Simulation summary

When orthorhombic Ag3NbS2Te2 (Cmm2) is calculated with r²SCAN+rVV10, the hydrostatic pressure coefficient of the energy gap is -30.3 meV/GPa, the calculated band gap volume deformation potential is 0.80 eV, the calculated dE_g^dir/d ln V is 0.95 eV and the bulk modulus −V(∂P/∂V) is 26.3 GPa.
When monoclinic barium magnesium pyrophosphate (BaMgP2O7) (P21/c) is calculated with r2SCAN, the G is 34.6 GPa, the Young modulus is 87.9 GPa, the Poisson's ratio is 0.27, the calculated density is 3.73 g/cm^3, the bulk modulus −V(∂P/∂V) is 58.8 GPa and the universal elastic anisotropy index is 1.3.
We ran r2SCAN on tetragonal MnPPd5 (P4/mmm) and found that its single-crystal elastic constant C11 is 241 GPa, its single-crystal elastic constant C12 is 162 GPa, its single-crystal elastic constant C13 is 119 GPa, its single-crystal elastic constant C33 is 255 GPa, its single-crystal elastic constant C44 is 57.3 GPa and its single-crystal elastic constant C66 is 107 GPa.
We ran r2SCAN on tetragonal CrMn2NSb (P4/mmm) and found that its maximum sphere-projected spin moment is 3.54 Bohr magnetons.
When tetragonal CaGaInPd2 (P4/nmm) is calculated with r2SCAN, the interband ε2 at 0.5 eV is 88, the interband ε2 at 0.75 eV is 54, the interband ε2 at 1 eV is 32, the interband ε2 at 1.25 eV is 23, the interband ε2 at 1.5 eV is 16 and the interband ε2 at 2 eV is 9.3.
When trigonal IrLaO6Pd (P-31c) is calculated with r2SCAN, the ⟨μ_spin(Ir)⟩ including induced moments is 2 Bohr magnetons.
When LiTl2AgS4 (I-4) is calculated with r²SCAN+rVV10, the average Li Bader charge is 0.88 e, the average Tl Bader charge is 0.95 e, the average Ag Bader charge is 0.42 e and the average S Bader charge is -0.80 e.
When triclinic H4O12S3Sr (P-1) is calculated with r²SCAN+rVV10, the mean Sr Bader volume is 16.2 Å³, the mean H Bader volume is 1.3 Å³, the mean S Bader volume is 3.5 Å³ and the mean O Bader volume is 16.5 Å³.
When trigonal Br7Nb3O (P3m1) is calculated with r²SCAN+rVV10, the heat of formation is -1.28 eV/atom.
When tetragonal GaIn12Sr2 (P4/nbm) is calculated with r2SCAN, the g(EF) is 0.24 per eV per atom.
When In2GeTe4 (I-4) is calculated with r²SCAN+rVV10 shifted to the HSE06 gap, the calculated absorption threshold measured from the band-gap energy is 0.62 eV, the threshold energy for direct absorption of 10 per micrometer is 1.68 eV, the absorption coefficient at 589 nm from direct transitions is 21 per μm and the ideal solar cell efficiency for a 0.5 μm thick absorber with direct absorption only is 15.9 %.
We ran r²SCAN+rVV10 on C15H18INO (P-1) and found that its average volume per atom is 9.2 A^3/atom.
We ran r²SCAN+U on Ba2AlMoO6 (C2/m) and found that its hole eff. mass (5° from [101]) is 4.9 m_e, its hole mass along the b-axis is 13 m_e and its hole eff. mass (5° from [10−1]) is 42 m_e.
We ran r2SCAN on orthorhombic Ir2Si3Y3 (Cmcm) and found that its reflection dip wavelength λ_dip is 480 nm and its dip reflectivity R_dip is 40 %.
When monoclinic AlMo3V2 (C2/m) is calculated with r2SCAN, the plasma energy is 3.17 eV, the vF,rms is 2.81 ×10⁵ m/s, the figure of merit ρ0λ is 14.6 ×10⁻¹⁶ Ω m², the lowest plasma frequency ωp is 2.65 eV, the max. plasma freq. is 3.40 eV and the figure of merit ρλ along the optimal transport axis is 12.9 ×10⁻¹⁶ Ω m².
When tetragonal Ca3N2Sn2 (I4/mmm) is calculated with r2SCAN, the reflection dip wavelength λ_dip is 530 nm and the dip reflectivity R_dip is 31 %.
When orthorhombic KNaS3 (Cmc21) is calculated with HSE06, the calculated band gap is 2.34 eV.
We ran r²SCAN+rVV10 on orthorhombic C8H18ClLiN2O4 (Fdd2) and found that its m*_DOS (electrons) is 4.4 m_e, its 300 K effective density of conduction-band states NC is 2.4e+20 per cm³, its energy separation to the next conduction band is 0.16 eV, its valence-band density-of-states effective mass is 28 m_e, its Nv at 300 K is 3.7e+21 per cm³ and its energy offset between the first and second valence bands is 0.00 eV.
We ran r2SCAN on monoclinic LaO6PaSr2 (P21/c) and found that its heat of formation is -3.58 eV/atom.
When trigonal CuSe2Y (P3m1) is calculated with r2SCAN, the single-crystal elastic constant C11 is 122 GPa, the single-crystal elastic constant C12 is 43.4 GPa, the single-crystal elastic constant C13 is 40.3 GPa, the single-crystal elastic constant C33 is 119 GPa, the single-crystal elastic constant C44 is 23.1 GPa and the single-crystal elastic constant C14 is 7.9 GPa.
When orthorhombic Hf2Mg3Ni2 (Cmmm) is calculated with r2SCAN, the PDOS(EF) of hafnium 5d orbitals per eV per atom of Hf is 0.63 and the PDOS(EF) of nickel 3d orbitals per eV per atom of Ni is 0.22.
We ran r2SCAN on tetragonal FeMgMnO4 (P4122) and found that its ⟨μ_spin(Mn)⟩ including induced moments is 3.88 Bohr magnetons and its ⟨μ_spin(Fe)⟩ including induced moments is 4.87 Bohr magnetons.
We ran r²SCAN+rVV10 shifted to the HSE06 gap on triclinic C14H32B2MnO18 (P-1) and found that its threshold energy for direct absorption of 1 per micrometer is 5.38 eV, its calculated absorption threshold measured from the band-gap energy is 1.87 eV, its threshold energy for direct absorption of 10 per micrometer is 5.44 eV, its absorption coefficient at 589 nm from direct transitions is 0.00 per μm and its ideal solar cell efficiency for a 0.5 μm thick absorber with direct absorption only is 0.4 %.
We ran r2SCAN on Co2AuAl3 (P4/mmm) and found that its average volume per atom is 13.0 A^3/atom.